HSE06 predicts that Cs2Mg2Zn6As5P (Fmm2) has a directional harmonic mean hole mass ⟨1/mh*⟩⁻¹ of 0.328 m_e.
PET-OMat-S (machine-learned potential) gives Pt4Cu3Al3 (P3m1) a compression modulus of 148 GPa.
PET-MAD-S 1.6 (machine-learned potential) gives ordered Sc2Te2.25Se0.75 (Pm) a Debye temperature ΘD from the average sound velocity of 224.5 K.
PBEsol gives a Ga_Co center in Mg2FeCo3 (R-3m) (site fraction 1/12) an a of 4.832 Å, a lattice parameter c of 11.61 Å, a ⟨d⟩ from the doped site to its 6 NNs of 2.435 Å and a volume change per atom of 1.590 %.